Computed values

| compound | system | functional | remark | result |
|---|---|---|---|---|
| the reaction CH3CHO* → CH2CHO* + H* on Mo(110) | - | rev-vdW-DF2 | not checked against measurements | Δ_rE for separately adsorbed species -0.51 eV |
| gaseous GaF3(thf) | name: trifluoro(tetrahydrofuran)gallium | ωB97M-V//ωB97X-D3(BJ) | not checked against measurements | IE_v 11.67 eV; adiabatic ionization potential (cation consists of loosely bound fragments) 10.32 eV; adiabatic electron affinity (anion is a weakly bound complex of fragments) 0.81 eV; vertical detachment energy of the anion (weakly bound fragments) 3.62 eV |
| rearranged form of amorphous Si3N4 with NH2 and NH, then modified (added HCl: 5.2 per nm²) | recoil ejection of NH4 from the surface, kick along the outward normal to the group NH4 as a whole, which has no covalent bonds to the surface and whose N lies 1.01 Å below the highest atom, 1.16 nm² cell at 0 K, one trajectory after a recoil of 5.975 eV | r²SCAN molecular dynamics | a learned potential made the glass | outward normal displacement Δz of NH4 at 6.73 fs 0.54 Å; outward normal displacement Δz of NH4 at 13.57 fs 1.06 Å; outward normal displacement Δz of NH4 at 20.3 fs 1.56 Å; outward normal displacement Δz of NH4 at 26.74 fs 2.01 Å; outward normal displacement Δz of NH4 at 34.7 fs 2.54 Å; outward normal displacement Δz of NH4 at 42.68 fs 3.03 Å |
| cubic gallium arsenide | gallium-site phosphorus | HSE06 | - | 0–0 transition energy for electron capture starting from charge state +2 0.69 eV |
| wet-etch step in which aqueous F⁻ breaks the Ge-H bond of the germanium model cluster Ge(GeH3)(OH)2-H | explicit solvation by 3 further H2O, 1 mol dm⁻³ etchant, by an associative mechanism | LC-ωPBE-D3(BJ)/SMD//B3LYP-D4 | this method missed its lab check; ωB97M-V's barriers for Ge and SiGe are far above those from measured etch rates | largest free energy barrier at 25 °C measured from the reactants or any preceding minimum 154.1 kJ/mol; log₁₀(k_TST/s⁻¹) per bond (25 °C, [etchant] = 1 M) -14.2 |
| the gas-phase dissociation GeS2 → GeS + S | - | ωB97M-V//ωB97X-D3(BJ) | not checked against measurements | bond dissociation energy (BDE) at 0 K 2.64 eV |
| clean (110) surface of RuAl | C atom (in C14H17Ru; bonded to H and 2 C, and to Ru of the surface) of reacted Ru(EtCp)2 (split into C14H17Ru (on Al and Ru) and H (on Ru)), adsorbed at an areal density of 1.00/nm² | RPBE ΔSCF on r²SCAN+rVV10 geometries | not checked against measurements; other products may be lower | carbon 1s core-electron binding energy plus the adsorbate-free surface's work function, relative to C bonded to H, 2 C and Ru in gas-phase bis(ethylcyclopentadienyl)ruthenium(II) (1.43, 1.43 and 2.18 Å from its heavy neighbours) -1.37 eV |
| baddeleyite-type hafnium oxide | tin–silicon defect pair (Sn_Hf–Si_Hf), charge +1, C1 symmetry, local vibrational mode: the 2nd highest of 3 | r2SCAN | its lab check passed, but had no case like this | harmonic vibrational frequency shift on substituting ³⁰Si for the defect's ²⁸Si -7.8 1/cm; ¹⁶O → ¹⁸O isotope shift of the harmonic frequency for an O atom 1.66 Å from the defect Si atom -18.5 1/cm |